When a Ga atom (bonded to 4 O; 2.94 Å from the defect) at an O vacancy with one H 2.4 Å away (charge -1; as H on metal; the missing O was bonded to 2 Ga and 1 Zn; the metals nearest to the vacant site are Ga at 1.5 Å, Zn at 1.7 Å, Ga at 2.1 Å, Ga at 2.6 Å and Ga at 2.9 Å) in a-GaZnO (Ga:Zn = 5:1) is calculated with LAK on r²SCAN geometries (remark: such values missed their lab check; a learned potential made the glass; metals trap two of the electrons), the gallium-71 quadrupolar coupling C_Q is -20.7 MHz.
We ran LAK on r²SCAN geometries on a Ga atom (bonded to 4 O at 1.82 to 1.88 Å) in amorphous Ga-Zn oxide (Ga:Zn = 1:5) (defect-free, quenched sample 5) (remark: such values missed their lab check; a learned potential made the glass) and found that its gallium-71 quadrupolar coupling C_Q is 11.2 MHz.
When a Ga atom (bonded to 4 O; 3.67 Å from the defect) at an O vacancy holding one H (charge +1; as H on metal; the missing O was bonded to 1 Ga and 3 Zn; nearest metals Zn at 1.9 Å, Zn at 1.9 Å, Ga at 2.4 Å, Zn at 3.0 Å and Ga at 3.4 Å) in amorphous In-Ga-Zn oxide (In:Ga:Zn = 1:3:2) is calculated with DFT-r2SCAN (remark: such values missed their lab check; a learned potential made the glass), the gallium-71 quadrupolar coupling C_Q is -20.7 MHz and the asymmetry parameter η of the electric field gradient tensor is 0.89.
When a Ga atom (bonded to 4 O; 3.23 Å from the defect) at an O vacancy holding one H (charge -1; as H on metal; the missing O was bonded to 2 In, 1 Ga and 1 Zn; nearest metals In at 1.7 Å, Ga at 2.0 Å, In at 2.4 Å, Zn at 2.7 Å and Zn at 3.4 Å) in amorphous InGaZnO4 of low density (4.75 g/cm³) is calculated with LAK on r²SCAN geometries (remark: such values missed their lab check; a learned potential made the glass; it may ionize in a larger cell; metals trap two of the electrons, and in HSE06 such forms are almost never as stable as charge +1), the gallium-71 quadrupolar coupling C_Q is -19.2 MHz.
When a Ga atom (bonded to 4 O; 3.51 Å from the defect) at an O vacancy with one H 2.8 Å away (charge -1; as H on metal; the missing O was bonded to 2 Ga and 1 Zn; the metals nearest to the vacant site are Ga at 1.5 Å, Ga at 1.5 Å, Zn at 2.6 Å, Ga at 3.5 Å and Zn at 3.5 Å) in a-GaZnO (Ga:Zn = 2:1) is calculated with LAK on r²SCAN geometries (remark: such values missed their lab check; a learned potential made the glass; metals trap two of the electrons), the gallium-71 quadrupolar coupling C_Q is 9.1 MHz.
When a Ga atom (bonded to 5 O; to 4 O without the defect; 3.16 Å from the defect) at an O vacancy with two H 4.0 and 5.8 Å away (charge +2; as one H on metal and a hydroxyl; the missing O was bonded to 3 Ga; the metals nearest to the vacant site are Ga at 2.1 Å, Ga at 2.2 Å, Ga at 2.6 Å, Ga at 2.8 Å and Ga at 3.0 Å) in amorphous In-Ga oxide (In:Ga = 1:5) is calculated with LAK on r²SCAN geometries (remark: such values missed their lab check; a learned potential made the glass; includes a lasting rearrangement of the glass), the gallium-71 quadrupolar coupling C_Q is -21.8 MHz.
We ran HSE06 on r²SCAN geometries on a Ga atom (with a share of the trapped electrons; neighbours O at 1.91, 1.92 and 2.05 Å; nearest metal Zn at 2.42 Å; 4.29 Å from the defect) at interstitial H (charge -1; as a hydroxyl; nearest metals Zn at 2.4 Å, Zn at 2.5 Å, Ga at 2.6 Å, Ga at 2.7 Å and Zn at 2.7 Å) in a-GaZnO (Ga:Zn = 1:1) (remark: such values missed their lab check; a learned potential made the glass; metals trap two of the electrons; includes a lasting rearrangement of the glass) and found that its gallium-71 quadrupolar coupling C_Q is -25.9 MHz and its asymmetry parameter η of the electric field gradient tensor is 0.64.
We ran r²SCAN with semicore states on a Ga atom (bonded to 4 O at 1.79 to 1.96 Å) in non-crystalline In–Ga–Zn oxide with [In]:[Ga]:[Zn] = 1:4:1 (pristine, quenched model 7) (remark: such values missed their lab check; a learned potential made the glass) and found that its gallium-71 quadrupolar coupling C_Q is 31.8 MHz.
We ran LAK on r²SCAN geometries on a Ga atom (bonded to 4 O; 2.85 Å from the defect) at interstitial H (charge -1; as a hydroxyl; nearest metals In at 2.6 Å, Ga at 2.6 Å, In at 2.6 Å, In at 2.6 Å and Ga at 2.9 Å) in non-crystalline In–Ga–Zn oxide with [In]:[Ga]:[Zn] = 3:2:1 (remark: such values missed their lab check; a learned potential made the glass; it may ionize in a larger cell; metals trap two of the electrons, and in HSE06 such forms are almost never as stable as charge +1; the sign means little, as η is near 1) and found that its gallium-71 quadrupolar coupling C_Q is 18.8 MHz.
When a Ga atom (bonded to 6 O at 1.91 to 2.10 Å) in Ga2O3 in the amorphous state (pristine, quenched model 5) is calculated with LAK on r²SCAN geometries (remark: such values missed their lab check; a learned potential made the glass), the gallium-71 quadrupolar coupling C_Q is 8.5 MHz.
When a Ga atom (bonded to 4 O at 1.83 to 1.87 Å) in a-GaZnO (Ga:Zn = 1:2) (pristine, quenched model 3) is calculated with LAK on r²SCAN geometries (remark: such values missed their lab check; a learned potential made the glass; the sign means little, as η is near 1), the gallium-71 quadrupolar coupling C_Q is 9.7 MHz.
We ran r²SCAN with semicore states on a Ga atom (bonded to 4 O at 1.82 to 1.89 Å) in a-InGaO (In:Ga = 1:2) (pristine, quenched model 6) (remark: such values missed their lab check; a learned potential made the glass) and found that its gallium-71 quadrupolar coupling C_Q is 25.6 MHz.